Calculated properties

When the (010) surface of TaNbMo (Fmm2) is calculated with DFT (r2SCAN), the work function is 4.73 eV.